Calculated properties

monoclinic Y2FeC2 (C2/m, #12), (001) slab, 5.6 Å slab / MACE-MPA-0 (machine-learned potential) / γ_surf 1.70 J/m2
hexagonal CaCuBi (P6_3mc, #186), point defect Te(Bi), 1 in every 8 substituted / DFT-HSE06 (remark: doubtful: it includes the strain energy of another functional's geometry) / substitutional energy -0.24 eV
tetragonal CoPt8 (I4/mmm, #139) / PBEsol+SOC / DOS near EF (about ±0.2 eV) 1.386 states/eV per atom / highest spin moment of any atom 2.004 Bohr magnetons / magnitude of the largest atomic orbital magnetic moment 0.045 Bohr magnetons
tetragonal Ga3PAsSb (P-4m2, #115), neutral point defect P(As), 24-atom host supercell / B3PW91 / computed maximum bandgap in the neighbourhood of the Fermi energy 1.250 eV / computed occupied-unoccupied gap 1.250 eV